First-principles data

gas-phase oxidative addition Ir(EtCp) + SiH2Cl2 → Ir(SiH2Cl)(EtCp)Cl by ωB97X-D3(BJ) → Hirshfeld charge on the Ir in the first reactant 0.04 e, Si-Cl distance (reacting bond in the second reactant) 2.04 Å, Si-Cl Mayer bond order (reacting bond in the second reactant) 1.18, Hirshfeld charge on the Si in the second reactant 0.35 e
gas-phase DEA reaction BFI + e⁻ → BF + I⁻ by PBE0-D3(BJ)//ωB97X-D3(BJ) (remark: not checked against measurements) → thermochemical threshold energy at 0 K -1.35 eV
hexagonal gallium nitride, B substituting for Ga, energetically preferred configuration in each charge state by DD-r2SCAN (remark: not checked against measurements) → relaxation volume (charge 0) -13.0 Å³, slope of the formation energy with tensile biaxial strain in the (001) plane (charge 0) 260 meV/%, slope of the formation energy with tensile strain under uniaxial stress along [100] (charge 0) 88 meV/%
Cl + V system (two neutral atoms in free space), lowest-lying state found, measured from the free-atom dissociation limit by scalar-relativistic ωB97M-V (remark: not checked against measurements) → interaction energy (0.5 Å apart) 832.4 eV, interaction energy (0.6 Å apart) 495.0 eV, interaction energy (0.7 Å apart) 304.8 eV, interaction energy (0.8 Å apart) 183.3 eV, interaction energy (0.9 Å apart) 111.0 eV, interaction energy (1 Å apart) 69.82 eV
IGZO (InGaZnO4) (P2/m), Zn-site vacancy next to Sn substituting for Ga, Ga and Zn ordered in rows, charge 0, spin 1/2, about C1 symmetry, nucleus: Ga with 5 O at 1.86 to 2.18 Å, 4.46 Å from the atom with the most spin by PBEsol on HSE06 geometries (remark: this charge is never the stable one) → quadrupole coupling eQVzz/h of ⁶⁹Ga 12.9 MHz, net spin on the atom (in its Voronoi cell) 0.000 electrons
oxygen vacancy in amorphous gallium–zinc oxide (Ga:Zn atomic ratio 5:1), simulation cell of 174 atoms, sample ID 3 by r2SCAN (remark: a learned potential made the glass; not checked against measurements; the RPA puts such levels lower in energy; corrected for the glass's own relaxation) → transition level below conduction band (+2/0, between each charge's most stable site) 0.04 eV
gas-phase fragmentation of precursor ion CuF(OH)⁺ to product ion CuF⁺ and neutral OH by ωB97M-V//ωB97X-D3(BJ) (remark: not checked against measurements; a ground state's spin is unsure) → dissociation energy at 0 K 2.02 eV
H2O adsorbed on bare TaC(100), coverage 0.78 per nm², intact by r2SCAN+rVV10 → net Bader charge on the adsorbate 0.01 e, work function change on adsorption -0.31 eV
dangling bond on a silicon atom with two Si and one O nearest neighbors, in the vicinity of the interface of the Si(001)/SiO2/HfO2 stack, 0.5 Å into the Si from interface 4, the lower (001) face of Si against SiO2, total charge 0, reaction: among the atoms of Si-H + HF, a step that breaks Si-H, O-H and Hf-F and forms Si-F, Hf-H and H-H by r2SCAN (remark: one path at one site in one model; not checked against measurements) → energy of the final state relative to the neutral passivated site alone and HF in the gas -1.56 eV, reaction energy from separated reactants to separated products -1.36 eV
gas-phase reaction ScCp2(NMe2) → ScCp2 + NMe2 by a collision-limit estimate on ωB97M(2)//PBE0-D3(BJ) (remark: not checked against measurements) → log10 of an upper bound on the high-pressure rate constant in s⁻¹ (200 °C) -15.7, log10 of an upper bound on the high-pressure rate constant in s⁻¹ (300 °C) -9.4, log10 of an upper bound on the high-pressure rate constant in s⁻¹ (400 °C) -5.0
surface reaction between RuOF4* and AlH2* giving RuOF3* and AlH2F* on ruthenium (0001) by harmonic transition-state theory on optB88-vdW//rev-vdW-DF2 (remark: the same calculation in rev-vdW-DF2 missed its lab check on barriers; further bonds break past the saddle) → log10 of the backward rate constant in s⁻¹ (300 °C, per site at unit coverages) -7.1
nickel monosilicide (NiSi) (Pnma), structure type MnP, lattice parameters b < a < c, [001] tensile test under uniaxial stress conditions by r2SCAN → lowest phonon frequency (over a small supercell's wavevectors without the translations, negative if imaginary, at 12.5% tensile strain) 0.86 THz